DFT results

compound & system & theory & remark & E$_{seg}$ vs. substitutional solute in bulk NiSi (E$_{seg}$ < 0: segregation favored) [eV] \\
\hline
Cu_Ni substitutional defect at the (011) twin boundary in MnP-type NiSi & Ni-site substitution at the loosest site, GB area per solute 0.66 nm² & r²SCAN & not checked against measurements & -0.30 \\